Simulation summary

At the r2SCAN level, diffusion of the pair of substitutional S and a vacancy on Ru sites along the coincidence interface of RuAl(110) with Ta-terminated WC-type TaN(0001) (commensurate 6:10 interface supercell, rotated 24.7°, TaN strained 1.6%/-0.5%) (remark: this method missed its lab check; an idealized interface; the defect's lowest form includes an antisite, and might come apart; a path might leave an antisite behind) shows a migration barrier in the easiest direction minus the bulk's of 1.68 eV and a migration barrier in the easiest direction minus the bulk's, plus the segregation energy of 0.85 eV.
At the r2SCAN level, interstitial Cu diffusion along the (0001) twin boundary in WC-type TaN (remark: not checked against measurements; a path might leave an antisite behind) shows a migration barrier in the easiest direction minus the bulk's of -0.41 eV and a migration barrier in the easiest direction minus the bulk's, plus the segregation energy of -0.44 eV.